Compound; Symmetry; Method; G-modulus [GPa]; E-modulus [GPa]
vanadium tetraphosphide; C2/c, #15; DFT (r2SCAN); 62; 148
TaW4SiB2; I4/mcm; DFT (r2SCAN); 172; 435
Tl2MgTe2; P-3m1; r²SCAN+rVV10; 15; 37
Zr3SnO; Cmcm; DFT (r2SCAN); 54; 144
Ti9Ge5Si2; I-42m; DFT (PBEsol); 63; 165
MgTcRuB2; Pmc21; DFT (PBEsol); 118; 305
AlBO3; P21/c; DFT (r2SCAN); 173; 421
lithium chromium oxide; Pnma, #62; DFT (r2SCAN); 110; 270
YCu3Ga2; P6/mmm; DFT (r2SCAN); 57; 146
Y2NCl2; P-3m1; r²SCAN+D4; 25; 62
YPd3B; Pm-3m; DFT (r2SCAN); 17; 49
AsTe2; P21/c; r²SCAN+rVV10; 12; 29
cadmium silicon phosphide; I-42d, #122; DFT (r2SCAN); 43; 109
Ag2Au2SiSe4; C2; r²SCAN+rVV10; 16; 41
InMgLa6; Fm-3m, #225; DFT (r2SCAN); 21; 52
(H3O)NO3; R3c; r²SCAN+rVV10; 11; 27